compound & system & theory & remark & result \\
\hline
layer of adsorbed (CH$_3$)$_3$CN on N-terminated ε-TaN(10-11) & 1.96 nm² cell & rev-vdW-DF2 & not checked against measurements & mean formation energy per adsorbate (0.5 per nm², against CH4(g), NH3(g) and H2(g)) 0.56 eV; mean formation energy per adsorbate (1.0 per nm², against CH4(g), NH3(g) and H2(g)) 0.53 eV; mean formation energy per adsorbate (1.5 per nm², against CH4(g), NH3(g) and H2(g)) 0.53 eV; mean formation energy per adsorbate (2.0 per nm², against CH4(g), NH3(g) and H2(g)) 0.54 eV; mean formation energy per adsorbate (2.6 per nm², against CH4(g), NH3(g) and H2(g)) 0.62 eV; mean formation energy per adsorbate (3.1 per nm², against CH4(g), NH3(g) and H2(g)) 0.73 eV \\
N(CH$_3$)$_2$ adlayer on the Si-terminated (10-11) surface of hexagonal MoSi$_2$ & 1.07 nm² cell & RPBE//rev-vdW-DF2 & not checked against measurements & mean formation energy per adsorbate (0.9 per nm², against CH4(g), NH3(g) and H2(g)) 1.94 eV; mean formation energy per adsorbate (1.9 per nm², against CH4(g), NH3(g) and H2(g)) 2.14 eV; mean formation energy per adsorbate (2.8 per nm², against CH4(g), NH3(g) and H2(g)) 2.25 eV \\
P-covered θ-CuAl$_2$(001) surface with Al termination (atomic P adlayer) & 1.46 nm² cell & RPBE//rev-vdW-DF2 & not checked against measurements; the surface itself rearranges & mean formation energy per adsorbate (5.5 per nm², against PH3(g) and H2(g)) -1.26 eV; mean formation energy per adsorbate (6.2 per nm², against PH3(g) and H2(g)) -1.12 eV; mean formation energy per adsorbate (6.8 per nm², against PH3(g) and H2(g)) -0.98 eV; mean formation energy per adsorbate (8.2 per nm², against PH3(g) and H2(g)) -0.72 eV \\
CN adsorbate layer on the mixed Ni–Si termination of NiSi(010) (axis convention b < a < c) & 1.16 nm² cell & optB88-vdW//rev-vdW-DF2 & not checked against measurements; the surface itself rearranges & mean formation energy per adsorbate (3.5 per nm², against CH4(g), NH3(g) and H2(g)) 1.95 eV \\
adsorbed Al(CH$_3$) on the (111) surface of platinum & 1.29 nm² cell & r2SCAN+rVV10//rev-vdW-DF2 & not checked against measurements; the surface itself rearranges; a forced packing, past saturation & mean formation energy per adsorbate (10.9 per nm², against Al(s), CH4(g) and H2(g)) -1.23 eV \\
adsorbed layer of H atoms on Co/Si-terminated CoSi(100) & 1.17 nm² cell & RPBE//rev-vdW-DF2 & not checked against measurements; lies above a mixture of thinner and denser layers in rev-vdW-DF2 & mean formation energy per adsorbate (2.6 per nm², against H2(g)) -0.11 eV; mean formation energy per adsorbate (5.1 per nm², against H2(g)) -0.11 eV \\
tetragonal WSi$_2$(112) slab with Si termination and a NH$_2$ adsorbate layer & 1.24 nm² cell & RPBE//rev-vdW-DF2 & not checked against measurements; the surface itself rearranges & mean formation energy per adsorbate (4.8 per nm², against NH3(g) and H2(g)) -0.57 eV; mean formation energy per adsorbate (6.4 per nm², against NH3(g) and H2(g)) -0.50 eV; mean formation energy per adsorbate (7.2 per nm², against NH3(g) and H2(g)) -0.43 eV; mean formation energy per adsorbate (9.6 per nm², against NH3(g) and H2(g)) -0.27 eV; mean formation energy per adsorbate (11.3 per nm², against NH3(g) and H2(g)) -0.16 eV; mean formation energy per adsorbate (12.9 per nm², against NH3(g) and H2(g)) -0.02 eV \\
SiH$_3$(ads) on RuSi(110) (CsCl structure type), mixed Ru–Si termination & 0.97 nm² cell & r2SCAN+rVV10//rev-vdW-DF2 & not checked against measurements; the surface itself rearranges & mean formation energy per adsorbate (7.2 per nm², against SiH4(g) and H2(g)) -0.89 eV; mean formation energy per adsorbate (8.2 per nm², against SiH4(g) and H2(g)) -0.56 eV \\
N/C54-TiSi$_2$(111) adlayer system with atomic N on the Si termination & 1.36 nm² cell & rev-vdW-DF2 & not checked against measurements; the surface itself rearranges; at best metastable in rev-vdW-DF2; lies above a mixture of thinner and denser layers in rev-vdW-DF2 & mean formation energy per adsorbate (11.0 per nm², against N2(g)) -1.16 eV \\
CN-covered Si-terminated Mo$_3$Si(110) & 1.35 nm² cell & rev-vdW-DF2 & not checked against measurements; lies above a mixture of thinner and denser layers in rev-vdW-DF2 & mean formation energy per adsorbate (3.0 per nm², against CH4(g), NH3(g) and H2(g)) 2.47 eV \\
an adlayer of atomic Cl on N/Ti-terminated TiN(100) & 1.07 nm² cell & rev-vdW-DF2 & not checked against measurements; a forced packing, past saturation & mean formation energy per adsorbate (13.0 per nm², against Cl2(g)) -1.25 eV; mean formation energy per adsorbate (14.9 per nm², against Cl2(g)) -0.70 eV \\
adlayer of atomic Cu on Cu(111) & 0.9 nm² cell & r2SCAN+rVV10//rev-vdW-DF2 & not checked against measurements; lies above a mixture of thinner and denser layers in rev-vdW-DF2 & mean formation energy per adsorbate (20.0 per nm², against Cu(s)) 0.20 eV \\